First-principles data

cadmium telluromolybdate (CdMoTeO6) (space group P-421m); HSE06 hybrid DFT; calculated band gap: 4.32 eV; vs experimental value: band gap 3.59 eV (tetragonal)
Au2Lu2Sn(2 2 1) (space group P4/mbm); r2SCAN meta-GGA; surface energy: 1.18 J/m2
V3O7 (space group C2/c); r2SCAN+U; density: 3.59 g/cm³; energy above competing phases: 1 meV/atom; vs experimental value: density 3.58 g/cm³
AuIn3Pd5 (space group P63/mcm); r2SCAN meta-GGA; energy of formation: -0.50 eV/atom
CsK2O8P2Sc (space group P-3m1); r2SCAN+rVV10; mean electron mass: 1.56 m_e
strontium metasilicate (SrSiO3) (space group P212121), (0 0 1) slab; HSE06, as a correction to r2SCAN; ionisation energy by HSE06: 6.81 eV; electron affinity by HSE06: 0.33 eV
RhSi3Th (space group I4mm); r2SCAN meta-GGA; energy of formation: -0.83 eV/atom
Hf3Si2 (space group P4/mbm); DFT (PBEsol); net moment: 0.00 μB/atom